* anatase TiO2 co-doped with 2 La substituting for Ti and 2 interstitial H per 8 formula units, lowest arrangement found, stress-free, space group P-1: r2SCAN+rVV10 (remark: not checked against measurements; the anatase cell is partly reconstructed) share of O in the valence band edge 0.94, share of Ti in the conduction band edge 0.97
* vacuum-separated HfO2 (-111) slab containing 6 cation layers and constructed from the monoclinic structure (space group P21/c), 2×1 cell, bare, doped with 1 Si for Hf per 87 Å² cell, dopants in the outermost cation layer: LDA on r2SCAN+rVV10 geometries (remark: the same calculation in r2SCAN+rVV10 missed its lab check) segregation energy from the film's middle (negative if favorable) -1.234 eV per Si
* the reaction NH2N* → NHN* + H* on Mo(111): r2SCAN+rVV10//rev-vdW-DF2 (remark: not checked against measurements) reaction energy (each species adsorbed separately) -0.42 eV
* a-Ta2O5 with an OH site density of 4.7 sites/nm², reaction [C2H3O2]* + HfCl4 → Cl* + [C2H3O2]HfCl3* at a full inhibitor layer of acetic acid (bound by AcOH + OH* → C2H3O2* + H2O; 3.9 per nm²), less one molecule per cell,, 1.27 nm² cell, gas at 10 Pa: transition-state theory on optB88-vdW//r2SCAN+rVV10 (remark: not checked against measurements; from a constrained structure, not a true saddle; in the adsorbed product the ligand only bridges to the surface; one patch of a glass that a learned potential made; the product can fall back, so it assumes a further step that takes 1 s; the slab has a lower form; with estimated vibrations) log10 of the net rate per site in s⁻¹, ignoring competing reactions (150 °C) -0.5, log10 of the net rate per site in s⁻¹, ignoring competing reactions (250 °C) -0.4, log10 of the net rate per site in s⁻¹, ignoring competing reactions (350 °C) -0.4
* tetragonal (P42/nmc) ZrO2, clamped to the polar phase's (011) plane at +1% biaxial strain, in its own lowest orientation: r2SCAN+rVV10 density 5.958 g/cm³, effective polar phonon frequency 165 cm-1
* gaseous 1,3-cyclohexadiene (chd), C atom (bonded to 2 H and 2 C; one of 2 alike), isolated molecule: r2SCAN+rVV10 shortest bond length C-H 1.09 Å, longest bond length C-H 1.10 Å, shortest bond length C-C 1.50 Å, longest bond length C-C 1.53 Å
* AlN (P63mc), recoiling Al atom, wurtzite structure, bonded to 4 N, 192-atom cell at 0 K, kicked about 3° off [11-20], 33° from pointing at a bonded neighbour, on a line that passes 0.2 Å from the Al atom 3.1 Å ahead: r2SCAN molecular dynamics farthest excursion of the struck atom (after a recoil of 11.9 eV) 1.44 Å, farthest excursion of the struck atom (after a recoil of 14.3 eV) 1.67 Å, farthest excursion of the struck atom (after a recoil of 17.2 eV) 1.87 Å, farthest excursion of the struck atom (after a recoil of 20.6 eV) 2.03 Å, farthest excursion of the struck atom (after a recoil of 24.8 eV) 2.15 Å, farthest excursion of the struck atom (after a recoil of 29.7 eV) 2.27 Å
* CH2CHCHCHO + O → CH2CHCHCO + OH reaction with all species adsorbed on Rh(111): RPBE//rev-vdW-DF2 (remark: not checked against measurements) reaction energy (each species adsorbed separately) 0.06 eV
* bulk Ge (Fd-3m) containing C_Ge defects at a site fraction of 0.463% (2.0×10²⁰ cm⁻³), periodic array of neutral dopants, at the undoped r2SCAN lattice, no spin-orbit coupling, conduction band edge taken at L: r2SCAN (remark: not checked against measurements) number of free carriers per dopant in the host's bands 0.00
* wurtzite Al0.67Sc0.33N with Hf on 2.08% of the cation sites and C on 2.08% of the anion sites, stress-free, one quasi-random Al31Sc16HfCN47 cell: r2SCAN+rVV10 volume per cation site 23.20 Å³, c/a ratio 1.513, mean internal parameter u 0.3992
* amorphous InGaZnO4 (cooled at 3 K/ps), O atom (bonded to 3 In and 1 Ga at 1.90 to 2.23 Å), defect-free, quenched sample 1: r2SCAN with semicore states (remark: such values missed their lab check; a learned potential made the glass; the sign means little, as η is near 1) quadrupole coupling C_Q of ¹⁷O -2.98 MHz
* dissociative ionization of gaseous CF2ClI into CFClI + F⁺ + 2 e⁻ by electron impact: r2SCAN-D4//ωB97X-D3(BJ) thermochemical threshold energy at 0 K 22.19 eV